Simulation summary

LuScH2O2Se2 (Pm) was studied in MACE-MPA-0+D3(BJ) (machine-learned potential), where its energy of mixing from LuHOSe and ScHOSe in the P21/m structure equals 4.556 meV/atom.